First-principles data

r2SCAN + Landauer transport predicts that Mg at the Σ5 (310)[001] symmetric tilt grain boundary in bcc Mo (substituting for Mo, 3.19 solute atoms per nm²) (remark: this method missed its lab check on pure metals' clean boundaries; may not be converged) has a ΔγGB (specific resistance change from the clean GB) of 0.353 fΩ m², an AR of 1.02 fΩ m², a mean electron reflection probability of 55.6 % and an area-normalised Landauer conductance, G/A of 0.5448 ×10¹⁵ S/m².
r2SCAN + Landauer transport gives Si at the symmetric (11-21)[1-100] tilt GB in Ru (hcp) (substituting for Ru, 4.77 solute atoms per nm²) (remark: this method missed its lab check on pure metals' clean boundaries; the solute changed the boundary's structure; may not be converged) a ΔγGB (specific resistance change from the clean GB) of 0.301 fΩ m², an AR of 0.697 fΩ m², a mean electron reflection probability of 52.3 % and an area-normalised Landauer conductance, G/A of 0.7506 ×10¹⁵ S/m².
LAK + Landauer transport predicts that Ti at the Σ5 (310)[001] symmetric tilt grain boundary in fcc Cu (substituting for Cu, 2.47 solute atoms per nm²) (remark: the same calculation in r2SCAN missed its lab check on pure metals' clean boundaries; may not be converged) has a ΔγGB (specific resistance change from the clean GB) of 0.307 fΩ m², an AR of 0.464 fΩ m², a mean electron reflection probability of 34.6 % and an area-normalised Landauer conductance, G/A of 0.7465 ×10¹⁵ S/m².